- methyl-terminated amorphous SiO2 with residual OH (2.8 Si-CH3 and 1.4 OH per nm²), a model of SiOCH, bis(ethylcyclopentadienyl)ruthenium adsorbed on a full inhibitor layer of (diethylamino)trimethylsilane (bound by SiMe3(NEt2) + H* → SiC3H9* + C4H11N; 0.7 per nm²), 1.45 nm² cell: transition-state theory on optB88-vdW//r²SCAN+rVV10 (remark: not checked against measurements; one patch of a glass that a learned potential made; the slab may have a lower form; with estimated vibrations) activation energy of non-dissociative desorption at 250 °C (Arrhenius) 0.97 eV, log10[k_des,mol (s⁻¹)] at 150 °C 6.6, log10[k_des,mol (s⁻¹)] at 250 °C 8.9, log10[k_des,mol (s⁻¹)] at 350 °C 10.4
- YPd2Si2 (space group I4/mmm, no. 139): PBEsol + Boltzmann transport (remark: the same calculation in r2SCAN missed its lab check) electrical resistivity due to phonon scattering at 295 K, current along a 21.6 μΩ-cm, ρph along the c axis at 295 K 8.96 μΩ-cm, direction-averaged phonon-limited resistivity at 295 K 14.7 μΩ-cm
- dissociative electron ionisation of an isolated CH2FCH=CH2 molecule into H⁺, neutral CHFCHCH2 and 2 outgoing electrons, parent molecule: 3-fluoropropene: PBE0-D3(BJ)//ωB97X-D3(BJ) 0 K thermochemical limit for the reaction 16.97 eV
- carbon-doped oxide (SiCOH) with one CH3 for every three Si (amorphous Si30C10O55H30 model), one CO molecule, at one cell's bottleneck, in a ring of 12 Si and 12 O atoms, centred 1.68 Å from the nearest atom of the undisturbed glass, closest contact O to H 2.33 Å: PBE0-D3(BJ) on r²SCAN+rVV10 geometries (remark: not checked against measurements; the glass is a bond-switching model) Ea for permeation (highest transition state on the easiest route through the glass vs. the free gas) 0.34 eV, diffusion activation energy ED (maximum along the most favourable pathway through the glass, measured from the most stable site) 0.59 eV
- C (space group Fd-3m, no. 227), vacancy (V_C), net spin 1 μB at charge +1 and 0 μB at charge 0: HSE (remark: the spin is unsure; may be a broken-symmetry spin state) configuration coordinate displacement ΔQ for the +1/0 transition 0.31 amu^½ Å, largest single-atom relaxation between charge states +1 and 0 0.03 angstrom
- the reaction TaCl5(g) + 9/2 SiH4(g) → TaSi2(s) + 5/2 SiCl2(g) + 9 H2(g): optB88-vdW//rev-vdW-DF2 (remark: this method missed its lab check, putting depositions too far uphill) electronic energy change of the reaction, ΔE 2.30 eV, Gibbs free energy change at 200 °C for gaseous reactants and products each at 1 bar -1.47 eV, Gibbs free energy change at 300 °C for gaseous reactants and products each at 1 bar -2.18 eV, Gibbs free energy change at 400 °C for gaseous reactants and products each at 1 bar -2.90 eV
- the reaction Me-amd* + CH3OH* → HMe-amd* + CH3O* on Ru(10-11), HMe-amd: N,N'-dimethylacetamidine, Me-amd: N,N'-dimethylacetamidinate: RPBE//rev-vdW-DF2 (remark: not checked against measurements) ΔE_rxn (species adsorbed separately) -0.32 eV
- gaseous ZrF3(NMe2), name: (dimethylamido)trifluorozirconium: ωB97M-V without VV10//ωB97X-D3(BJ) (remark: not checked against measurements) isotropic static electronic polarizability 10.7 Å3